Compound & Space group & Case & Method & Remark & Result \\
\hline
scandium tellurate & P4$_{2}$/mnm, no. 136 & self-trapped hole & r²SCAN & - & polaron binding energy 0.31 eV; trap level above the valence band edge 1.32 eV; lattice distortion energy 1.01 eV; activation energy for hopping 0.21 eV \\
Li$_{4}$UO$_{5}$ & I4/m, no. 87 & self-trapped hole & r²SCAN & - & polaron binding energy 0.39 eV; trap level above the valence band edge 0.98 eV; lattice distortion energy 0.59 eV \\
Cu2WO4 & P-1 & self-trapped hole & r²SCAN & - & polaron binding energy 0.15 eV \\
Cu$_{2}$In$_{2}$TeS$_{3}$ & C2, no. 5 & self-trapped electron & r²SCAN & no self-trapped carrier was found & polaron binding energy 0.00 eV \\
YNiSb & F-43m & self-trapped hole & r²SCAN & no self-trapped carrier was found & polaron binding energy 0.00 eV \\
MgSb$_{2}$O$_{4}$ & P4$_{2}$/mbc, no. 135 & self-trapped electron & r²SCAN & no self-trapped carrier was found & polaron binding energy 0.00 eV \\
Mg$_{4}$ZrN$_{4}$ & P$\bar{1}$, no. 2 & self-trapped hole & r²SCAN & - & polaron binding energy 0.36 eV; trap level above the valence band edge 0.98 eV; lattice distortion energy 0.62 eV \\
ordered Hf$_{0.875}$Zr$_{0.125}$O$_{2}$ & P$\bar{1}$, no. 2 & self-trapped electron & r²SCAN & - & polaron binding energy 0.35 eV; level position below the CBM 1.10 eV; lattice distortion energy 0.75 eV \\
Ba$_{2}$SiSe$_{4}$ & P2$_{1}$/m, no. 11 & self-trapped hole & r²SCAN+rVV10 & - & polaron binding energy 0.23 eV \\
Rh2O3(II)-type alumina & - & self-trapped electron & r²SCAN & no self-trapped carrier was found & polaron binding energy 0.00 eV \\
strontianite (strontium carbonate) & Pnma, no. 62 & self-trapped electron & r²SCAN & - & polaron binding energy 1.21 eV; level position below the CBM 3.71 eV; lattice distortion energy 2.50 eV; activation energy for hopping 0.94 eV \\
CsLiCN$_{2}$ & P2/c, no. 13 & self-trapped hole & r²SCAN & - & polaron binding energy 0.39 eV; trap level above the valence band edge 1.11 eV; lattice distortion energy 0.72 eV \\